{"compound": "MgRh3Al2", "space_group": "P4/mmm", "method": "DFT (r2SCAN)", "Rh 4d partial density of states at the Fermi level per eV per Rh atom": 0.27, "Al 3p partial density of states at the Fermi level per eV per Al atom": 0.11}
{"compound": "KAu3S2", "space_group": "P-3m1", "method": "r2SCAN+rVV10", "enthalpy of formation [eV atom⁻¹]": -0.4}